DFT results

At the rev-vdW-DF2//r2SCAN+rVV10 level, the reaction O-H* + HfCp(NMe2)3 → O-Hf(C5H5)(NMe2)2* + HNMe2 (first ligand exchange) on α-cristobalite SiO2(101) with single silanols (one OH per surface Si) at 4.9 per nm² (1.63 nm² supercell) (remark: r2SCAN+rVV10 missed its lab check on barriers; a lower path may exist) shows an activation barrier relative to the adsorbed state of 0.03 eV, a ΔE_TS with reactants at infinite separation as reference of -0.93 eV, a reverse barrier height with respect to the products in their adsorbed state of 1.04 eV and an overall reaction barrier, maximum energy rise from any state to a subsequent state, including product desorption of 0.59 eV.